Relaxed structures from a DFT study of an ordered alloy with Pd on 1 of 16 Cu sites in Cu (Fm-3m); neutral Cu15Pd cell of symmetry Im-3m, in tension along [110]

They can include metastable forms, forms that only their symmetry keeps from distorting, and reference structures, such as a clean host or a free molecule. Many lattices were held, and may come from another functional.

The crystal with its guest (Cu15Pd), relaxed in r2SCAN with the lattice free:
{"group": "Im-3m", "cell": {"a": 7.199}, "sites": [["Cu", "6b", 0, 0, 0.5], ["Cu", "24h", 0, 0.2532, 0.2532], ["Pd", "2a", 0, 0, 0]]}

The crystal with its guest (Cu15Pd), relaxed in r2SCAN with its tensile strain held at 1% and its other strains free:
{"group": "Fmmm", "cell": {"a": 7.139, "b": 10.194, "c": 10.282}, "sites": [["Cu", "4b", 0, 0, 0.5], ["Cu", "8c", 0, 0.25, 0.25], ["Cu", "8h", 0, 0.2469, 0.5], ["Cu", "8i", 0, 0, 0.2528], ["Cu", "32p", 0.2466, 0.1266, 0.3733], ["Pd", "4a", 0, 0, 0]]}

The crystal with its guest (Cu15Pd), relaxed in r2SCAN with its tensile strain held at 2.5% and its other strains free:
{"group": "Fmmm", "cell": {"a": 7.049, "b": 10.215, "c": 10.435}, "sites": [["Cu", "4b", 0, 0, 0.5], ["Cu", "8c", 0, 0.25, 0.25], ["Cu", "8h", 0, 0.2471, 0.5], ["Cu", "8i", 0, 0, 0.252], ["Cu", "32p", 0.2464, 0.1266, 0.373], ["Pd", "4a", 0, 0, 0]]}

The crystal with its guest (Cu15Pd), relaxed in r2SCAN with its tensile strain held at 5% and its other strains free:
{"group": "Fmmm", "cell": {"a": 6.886, "b": 10.261, "c": 10.689}, "sites": [["Cu", "4b", 0, 0, 0.5], ["Cu", "8c", 0, 0.25, 0.25], ["Cu", "8h", 0, 0.2476, 0.5], ["Cu", "8i", 0, 0, 0.2506], ["Cu", "32p", 0.2458, 0.1267, 0.3727], ["Pd", "4a", 0, 0, 0]]}

The crystal with its guest (Cu15Pd), relaxed in r2SCAN with its tensile strain held at 10% and its other strains free:
{"group": "Fmmm", "cell": {"a": 6.489, "b": 10.422, "c": 11.199}, "sites": [["Cu", "4b", 0, 0, 0.5], ["Cu", "8c", 0, 0.25, 0.25], ["Cu", "8h", 0, 0.2494, 0.5], ["Cu", "8i", 0, 0, 0.2475], ["Cu", "32p", 0.2435, 0.1268, 0.3722], ["Pd", "4a", 0, 0, 0]]}

The crystal with its guest (Cu15Pd), relaxed in r2SCAN with its tensile strain held at 6.25% and its other strains free:
{"group": "Fmmm", "cell": {"a": 6.796, "b": 10.292, "c": 10.817}, "sites": [["Cu", "4b", 0, 0, 0.5], ["Cu", "8c", 0, 0.25, 0.25], ["Cu", "8h", 0, 0.248, 0.5], ["Cu", "8i", 0, 0, 0.2499], ["Cu", "32p", 0.2453, 0.1267, 0.3725], ["Pd", "4a", 0, 0, 0]]}

The crystal with its guest (Cu15Pd), relaxed in r2SCAN with its tensile strain held at 8.75% and its other strains free:
{"group": "Fmmm", "cell": {"a": 6.605, "b": 10.364, "c": 11.071}, "sites": [["Cu", "4b", 0, 0, 0.5], ["Cu", "8c", 0, 0.25, 0.25], ["Cu", "8h", 0, 0.2487, 0.5], ["Cu", "8i", 0, 0, 0.2484], ["Cu", "32p", 0.2443, 0.1267, 0.3722], ["Pd", "4a", 0, 0, 0]]}

The crystal with its guest (Cu15Pd), relaxed in r2SCAN with its tensile strain held at 7.5% and its other strains free:
{"group": "Fmmm", "cell": {"a": 6.703, "b": 10.324, "c": 10.944}, "sites": [["Cu", "4b", 0, 0, 0.5], ["Cu", "8c", 0, 0.25, 0.25], ["Cu", "8h", 0, 0.2484, 0.5], ["Cu", "8i", 0, 0, 0.249], ["Cu", "32p", 0.2447, 0.1267, 0.3724], ["Pd", "4a", 0, 0, 0]]}

The crystal with its guest (Cu15Pd), relaxed in PBEsol with the lattice free:
{"group": "Im-3m", "cell": {"a": 7.175}, "sites": [["Cu", "6b", 0, 0, 0.5], ["Cu", "24h", 0, 0.253, 0.253], ["Pd", "2a", 0, 0, 0]]}

The crystal with its guest (Cu15Pd), relaxed in PBEsol with its tensile strain held at 1% and its other strains free:
{"group": "Fmmm", "cell": {"a": 7.116, "b": 10.158, "c": 10.248}, "sites": [["Cu", "4a", 0, 0, 0], ["Cu", "8c", 0, 0.25, 0.25], ["Cu", "8h", 0, 0.2472, 0], ["Cu", "8i", 0, 0, 0.2475], ["Cu", "32p", 0.2469, 0.1265, 0.1266], ["Pd", "4b", 0, 0, 0.5]]}

The crystal with its guest (Cu15Pd), relaxed in PBEsol with its tensile strain held at 2.5% and its other strains free:
{"group": "Fmmm", "cell": {"a": 7.029, "b": 10.178, "c": 10.4}, "sites": [["Cu", "4a", 0, 0, 0], ["Cu", "8c", 0, 0.25, 0.25], ["Cu", "8h", 0, 0.2474, 0], ["Cu", "8i", 0, 0, 0.2483], ["Cu", "32p", 0.2466, 0.1265, 0.1268], ["Pd", "4b", 0, 0, 0.5]]}

The crystal with its guest (Cu15Pd), relaxed in PBEsol with its tensile strain held at 5% and its other strains free:
{"group": "Fmmm", "cell": {"a": 6.867, "b": 10.22, "c": 10.654}, "sites": [["Cu", "4a", 0, 0, 0], ["Cu", "8c", 0, 0.25, 0.25], ["Cu", "8h", 0, 0.2479, 0], ["Cu", "8i", 0, 0, 0.2497], ["Cu", "32p", 0.2459, 0.1266, 0.1272], ["Pd", "4b", 0, 0, 0.5]]}

The crystal with its guest (Cu15Pd), relaxed in PBEsol with its tensile strain held at 6.25% and its other strains free:
{"group": "Fmmm", "cell": {"a": 6.781, "b": 10.247, "c": 10.781}, "sites": [["Cu", "4a", 0, 0, 0], ["Cu", "8c", 0, 0.25, 0.25], ["Cu", "8h", 0, 0.2482, 0], ["Cu", "8i", 0, 0, 0.2505], ["Cu", "32p", 0.2455, 0.1266, 0.1273], ["Pd", "4b", 0, 0, 0.5]]}

The crystal with its guest (Cu15Pd), relaxed in PBEsol with its tensile strain held at 10% and its other strains free:
{"group": "Fmmm", "cell": {"a": 6.481, "b": 10.368, "c": 11.161}, "sites": [["Cu", "4a", 0, 0, 0], ["Cu", "8c", 0, 0.25, 0.25], ["Cu", "8h", 0, 0.2495, 0], ["Cu", "8i", 0, 0, 0.2527], ["Cu", "32p", 0.2438, 0.1267, 0.1276], ["Pd", "4b", 0, 0, 0.5]]}

The crystal with its guest (Cu15Pd), relaxed in PBEsol with its tensile strain held at 8.75% and its other strains free:
{"group": "Fmmm", "cell": {"a": 6.592, "b": 10.309, "c": 11.034}, "sites": [["Cu", "4a", 0, 0, 0], ["Cu", "8c", 0, 0.25, 0.25], ["Cu", "8h", 0, 0.249, 0], ["Cu", "8i", 0, 0, 0.2521], ["Cu", "32p", 0.2444, 0.1266, 0.1276], ["Pd", "4b", 0, 0, 0.5]]}

The crystal with its guest (Cu15Pd), relaxed in PBEsol with its tensile strain held at 7.5% and its other strains free:
{"group": "Fmmm", "cell": {"a": 6.689, "b": 10.276, "c": 10.907}, "sites": [["Cu", "4a", 0, 0, 0], ["Cu", "8c", 0, 0.25, 0.25], ["Cu", "8h", 0, 0.2486, 0], ["Cu", "8i", 0, 0, 0.2513], ["Cu", "32p", 0.245, 0.1266, 0.1274], ["Pd", "4b", 0, 0, 0.5]]}

The crystal with its guest (Cu15Pd), relaxed in RPBE with the lattice free:
{"group": "Im-3m", "cell": {"a": 7.392}, "sites": [["Cu", "6b", 0, 0, 0.5], ["Cu", "24h", 0, 0.2528, 0.2528], ["Pd", "2a", 0, 0, 0]]}

The crystal with its guest (Cu15Pd), relaxed in RPBE with its tensile strain held at 1% and its other strains free:
{"group": "Fmmm", "cell": {"a": 7.336, "b": 10.466, "c": 10.559}, "sites": [["Cu", "4b", 0, 0, 0.5], ["Cu", "8c", 0, 0.25, 0.25], ["Cu", "8h", 0, 0.2473, 0.5], ["Cu", "8i", 0, 0, 0.2523], ["Cu", "32p", 0.2471, 0.1264, 0.3735], ["Pd", "4a", 0, 0, 0]]}

The crystal with its guest (Cu15Pd), relaxed in RPBE with its tensile strain held at 2.5% and its other strains free:
{"group": "Fmmm", "cell": {"a": 7.248, "b": 10.485, "c": 10.716}, "sites": [["Cu", "4b", 0, 0, 0.5], ["Cu", "8c", 0, 0.25, 0.25], ["Cu", "8h", 0, 0.2476, 0.5], ["Cu", "8i", 0, 0, 0.2516], ["Cu", "32p", 0.2469, 0.1264, 0.3733], ["Pd", "4a", 0, 0, 0]]}

The crystal with its guest (Cu15Pd), relaxed in RPBE with its tensile strain held at 5% and its other strains free:
{"group": "Fmmm", "cell": {"a": 7.087, "b": 10.526, "c": 10.977}, "sites": [["Cu", "4b", 0, 0, 0.5], ["Cu", "8c", 0, 0.25, 0.25], ["Cu", "8h", 0, 0.248, 0.5], ["Cu", "8i", 0, 0, 0.2502], ["Cu", "32p", 0.2462, 0.1264, 0.3729], ["Pd", "4a", 0, 0, 0]]}

The crystal with its guest (Cu15Pd), relaxed in RPBE with its tensile strain held at 10% and its other strains free:
{"group": "Fmmm", "cell": {"a": 6.698, "b": 10.664, "c": 11.5}, "sites": [["Cu", "4b", 0, 0, 0.5], ["Cu", "8c", 0, 0.25, 0.25], ["Cu", "8h", 0, 0.2494, 0.5], ["Cu", "8i", 0, 0, 0.2475], ["Cu", "32p", 0.2443, 0.1265, 0.3725], ["Pd", "4a", 0, 0, 0]]}

The crystal with its guest (Cu15Pd), relaxed in RPBE with its tensile strain held at 6.25% and its other strains free:
{"group": "Fmmm", "cell": {"a": 6.999, "b": 10.551, "c": 11.108}, "sites": [["Cu", "4b", 0, 0, 0.5], ["Cu", "8c", 0, 0.25, 0.25], ["Cu", "8h", 0, 0.2483, 0.5], ["Cu", "8i", 0, 0, 0.2495], ["Cu", "32p", 0.2458, 0.1265, 0.3728], ["Pd", "4a", 0, 0, 0]]}

The crystal with its guest (Cu15Pd), relaxed in RPBE with its tensile strain held at 8.75% and its other strains free:
{"group": "Fmmm", "cell": {"a": 6.809, "b": 10.613, "c": 11.369}, "sites": [["Cu", "4b", 0, 0, 0.5], ["Cu", "8c", 0, 0.25, 0.25], ["Cu", "8h", 0, 0.249, 0.5], ["Cu", "8i", 0, 0, 0.2481], ["Cu", "32p", 0.2449, 0.1265, 0.3726], ["Pd", "4a", 0, 0, 0]]}

The crystal with its guest (Cu15Pd), relaxed in RPBE with its tensile strain held at 7.5% and its other strains free:
{"group": "Fmmm", "cell": {"a": 6.908, "b": 10.578, "c": 11.239}, "sites": [["Cu", "4b", 0, 0, 0.5], ["Cu", "8c", 0, 0.25, 0.25], ["Cu", "8h", 0, 0.2486, 0.5], ["Cu", "8i", 0, 0, 0.2488], ["Cu", "32p", 0.2454, 0.1265, 0.3727], ["Pd", "4a", 0, 0, 0]]}
